Simulation summary

According to GLLB-SC, LiAgNb2O6 in R3 (remark: doubtful) has a hole effective mass (harmonic mean over directions) of 2.807 mₑ.
At the DFT (r2SCAN) level, NaLaHf2O6 (sodium lanthanum hafnium oxide) in Imm2, orthorhombic (remark: doubtful) shows a hole effective mass (harmonic mean over directions) of 1.923 mₑ.
According to BLYP, Li4CdP2 in R-3m has a hole effective mass (harmonic mean over directions) of 0.673 mₑ, a shear modulus (VRH average) of 18.09 GPa, an isotropic Young's modulus in the Voigt–Reuss–Hill (VRH) scheme of 45.27 GPa, a second-order elastic constant C11 of 66.25 GPa and a second-order elastic constant C12 of 11.00 GPa.
At the PBEsol+D3 level, Zn2GeSiN4 in Pc shows a hole effective mass (harmonic mean over directions) of 0.668 mₑ.
According to DFT-LDA, ZnGeBr6 in R3, rhombohedral (remark: doubtful) has a hole effective mass (harmonic mean over directions) of 1.089 mₑ.
According to DFT (PBEsol), InGaScAlO6 in Cm, monoclinic has a hole effective mass (harmonic mean over directions) of 2.093 mₑ.
According to DFT (r2SCAN), YScAlN3 (yttrium scandium aluminum nitride) in C2/c, monoclinic has a hole effective mass (harmonic mean over directions) of 0.436 mₑ, a shear modulus (VRH average) of 106.8 GPa, an isotropic Young's modulus in the Voigt–Reuss–Hill (VRH) scheme of 270.8 GPa and an ω_max(Γ) of the simulation cell of 682.4 cm^-1.
At the AM05 level, Ga4Al2P3N3 in C222, orthorhombic shows a hole effective mass (harmonic mean over directions) of 0.506 mₑ and a ΔE_mix vs. I-4m2 Ga2AlN3 and I-4m2 Ga2AlP3 of 176.1 meV atom⁻¹.